compound; symmetry; case; method; e²qQ/h for ²⁵Mg [MHz]; integrated spin magnetization in the atom's Voronoi volume [electrons]
MgO; Fm-3m; Sc on Mg's site next to a vacancy of Mg, charge +2, spin 3/2, about C2v symmetry, nucleus: Mg with 6 O at 2.03 to 2.20 Å, 4.78 Å from the atom with the most spin, mean of 2 alike; r2SCAN on HSE06 geometries; 2.71; 0.004